LiAlP2S6 (P-31c) / MPB, on r2SCAN with the gap of HSE06 / short-wavelength limit of anomalous group-velocity dispersion in a waveguide: 602 nm